amorphous Ga-Zn oxide (Ga:Zn = 5:1), Ga atom (neighbours O at 1.81, 1.82, 1.83 and 1.89 Å; nearest metal Ga at 3.14 Å; 2.42 Å from the defect) at interstitial H (charge +1; as a hydroxyl; nearest metals Ga at 2.4 Å, Ga at 2.4 Å, Ga at 2.8 Å, Ga at 3.0 Å and Ga at 3.1 Å) by r²SCAN ΔSCF (remark: not checked against measurements; a learned potential made the glass; without the cell's charged background, about 0.2 eV higher per unit of positive charge) => ΔBE(Ga 2p) relative to the Ga mean in the defect-free film 0.19 eV
bare θ-TaN(0001), ending in Ta, C atom (in C3H7O; bonded to H, O and 2 C) of reacted iPrOH (split into C3H7O (on Ta) and H (on Ta)), coverage 1.12 per nm² by RPBE ΔSCF on r²SCAN+rVV10 geometries (remark: not checked against measurements; the surface is metastable, as it has a lower form; other products may be lower) => core-level C 1s binding-energy shift (relative to C bonded to H, O and 2 C in gaseous iPrOH, after adding the adsorbate-free surface's work function) -0.72 eV
gaseous SnMe2(NH2)2, name: diamidodimethyltin by binary-encounter-Bethe (BEB) theory on G0W0 levels//ωB97X-D3(BJ) (remark: not checked against measurements) => total EI cross section (70 eV) 16.4 Å², total EI cross section (100 eV) 15.7 Å², total EI cross section (200 eV) 12.3 Å², total EI cross section (500 eV) 7.07 Å², total EI cross section (1000 eV) 4.25 Å²
monolayer SnTe (SnS type), at +2% strain along the zigzag axis with the other axis held, in a form with no polar shift, on the polar form's lattice by r²SCAN+rVV10 (remark: not checked against measurements) => ΔE vs. the polar structure 20.64 meV per 4-atom cell
cation-codoped polar orthorhombic ZrO₂ containing Mg (3.12% of cation sites) and W (3.12% of cation sites), stress-free, one quasi-random Zr30MgWO64 cell, uniform polarization reversal with the polar and spacer layers swapping roles by r²SCAN (remark: the same calculation in r2SCAN+rVV10 missed its lab check; another path to the same state is lower; real films switch at far lower fields) => ideal coercive field from the steepest point of the switching energy profile, forward 9.2 MV/cm, intrinsic E_c from the steepest slope of the path (backward) 9.6 MV/cm
monoclinic HfO₂ in P2₁/c, monoclinic, N-Ti pair (NO–TiHf), charge +3, on the O site with 3 Hf at 2.04 to 2.14 Å by r²SCAN (remark: such values missed their lab check) => initial-state O 1s core-level shift ΔE_B with respect to the perfect crystal for the atom at 1.5 Å from the defect centre 3.13 eV, initial-state O 1s core-level shift ΔE_B with respect to the perfect crystal for the atom at 1.9 Å from the defect centre 2.79 eV, initial-state O 1s core-level shift ΔE_B with respect to the perfect crystal for the atom at 2.2 Å from the defect centre 1.07 eV, initial-state O 1s core-level shift ΔE_B with respect to the perfect crystal for the atom at 2.5 Å from the defect centre 0.91 eV, initial-state O 1s core-level shift ΔE_B with respect to the perfect crystal for the atom at 2.9 Å from the defect centre 0.94 eV, average initial-state O 1s core-level shift (CLS, binding-energy scale) from pristine bulk for 2 atoms in the shell 3.2 Å from the defect center, lower in value of the shell's 2 environments 0.55 eV
B1 MgO, Sc-vacancy pair (ScMg–VMg), charge 0, spin 1/2, about Cs symmetry, nucleus: O with 6 Mg at 2.08 to 2.14 Å, 2.94 Å from the atom with the most spin, mean of 2 alike by r²SCAN on HSE06 geometries (remark: HSE06, which gave the structure, may spread the hole too far) => ¹⁷O NQCC -0.71 MHz, ∫(ρ↑ − ρ↓) dV over the atom's Voronoi cell 0.033 electrons
Co in Fm3̄m, cubic, free-standing [110] nanowire (d = 0.87 nm), 14 atoms per repeat by GGA-PBEsol (remark: a lower magnetic state may have been missed) => electronic density of states at the Fermi energy, N(E_F) 0.689 states/(eV atom)
shorted MIM capacitor with a wurtzite Al₀.₆₇Sc₀.₃₃N(0001) dielectric and Pt(111) electrodes, 8 cation planes thick, ordered alloy with zigzag chains of the rarer cation, fcc Pt strained to fit the film, abrupt single-domain model, polarized from bottom to top, with one N vacancy in the layer of cation plane 4 from the bottom, one per 55 Å², neutral cell by LDA on r²SCAN+rVV10 geometries (remark: not checked against measurements) => E_f(vacancy) (vs. N₂ at 0 K, uncorrected) 4.09 eV
interstitial O near the interface of amorphous HfO2 on amorphous SiO2, 1.0 Å into the amorphous HfO2 from interface 2, bonded to 2 Hf + 1 O at charge +2, bonded to 2 Hf + 1 Si at charge -2 by HSE (remark: one site in one model; the defect moves or rebonds away from this site; this method missed its lab check; includes rebonding) => ΔQ (+2/0) 22.7 amu^½ Å
non-crystalline In-Ga oxide of metal composition In:Ga = 1:2, O atom (bonded to 1 In and 3 Ga at 1.88 to 2.39 Å), defect-free, quenched sample 3 by LAK on r²SCAN geometries (remark: such values missed their lab check; a learned potential made the glass) => C_Q(¹⁷O) 2.48 MHz
monoclinic ZrO2 in P21/c, interstitial O next to interstitial O, charge +1, at a 3-fold site of O, C1 symmetry, local vibrational mode: the highest of 2, mainly a stretch of O-O by RPBE at r²SCAN's lattice (remark: its lab check passed, but had no case like this) => vibrational frequency in the harmonic approximation 901 cm-1
AlP (F-43m) with C on 1.56% of the Al sites (3.8×10²⁰ cm⁻³), periodic array of neutral dopants, at the undoped r2SCAN lattice, no spin-orbit coupling by r²SCAN (remark: not checked against measurements) => total spin moment per impurity 0.81 μB, on-site magnetic moment of carbon 0.11 μB, spin magnetic moment on the atoms coordinating C 0.15 μB
4H-SiC, defect pair of Mg substituting for Si and vanadium substituting for Si, 4H polytype, charge -2, C1 symmetry, local vibrational mode: the 2nd highest of 4, mostly of atoms other than the defect's Mg, in a phonon gap by HSE06 at r²SCAN's lattice (remark: its lab check passed, but had no case like this) => vibrational frequency in the harmonic approximation 703 cm-1
Al in Fm-3m, I migration by the interstitial mechanism, at rest I takes a site of Al and pushes that atom out, at the highest saddle for diffusion in three dimensions, I next to 6 Al, host Al displaced off the lattice sites by r²SCAN => d_min(I-Al) 2.45 angstrom, off-center displacement of I from the vacancy at the nearest ideal Al site 1.41 angstrom
InGaZnO₄ (indium gallium zinc oxide) in P2/m, monoclinic, N-N pair (NO–NO), Ga and Zn ordered in rows, charge +1, spin 1/2, on the O site with 2 Ga and 2 Zn at a mean 1.99 Å and the O site with 2 Ga and 2 Zn at a mean 1.99 Å, about C2h symmetry, nucleus: O with 2 Ga at 1.87 to 1.93 Å and 2 Zn at 1.98 to 2.25 Å, 2.83 Å from the atom with the most spin, mean of 4 alike by PBEsol on HSE06 geometries => isotropic hyperfine interaction with the oxygen-17 nucleus 1.63 MHz, ¹⁷O dipolar hyperfine coupling T (A∥ = a_iso + 2T) -2.06 MHz, ¹⁷O NQCC -4.00 MHz, ∫(ρ↑ − ρ↓) dV over the atom's Voronoi cell 0.011 electrons